DFT results

hydroxylated monoclinic HfO2(-111), with 2.3 terminal OH and 2.3 bridging OH per nm², Hf atom (in HfI3; bonded to 3 I, and to 3 O of the surface) of the adsorbed product of the step O-H* + HfI4 → O-HfI3* + HI, coverage 0.76 per nm² by PBEsol ΔSCF on r2SCAN+rVV10 geometries (remark: its lab check passed, but had no case like this; its calibration, in a metal, may not carry over; the product may have lower forms; less sure for a transition metal in a compound) → core-level Hf 4f7/2 binding energy (from the vacuum level of the adsorbate-free surface, calibrated to one measured line) 21.28 eV
SiO2 (amorphous, dried, strained and exposed Si, free OH: 1.4/nm²), Hf atom (bonded to 4 F, and to 3 O of the surface) of intact adsorbed HfF4, coverage 0.69 per nm² by PBEsol ΔSCF on r2SCAN+rVV10 geometries (remark: its lab check passed, but had no case like this; one small patch, and a learned potential made the glass; the surface is metastable, as it has a lower form; partly dissociated, with a bond stretched by over 18%; its calibration, in a metal, may not carry over; at best metastable, as a reacted form is lower; less sure for a transition metal in a compound) → core-level Hf 4f7/2 binding energy (from the vacuum level of the adsorbate-free surface, calibrated to one measured line) 23.34 eV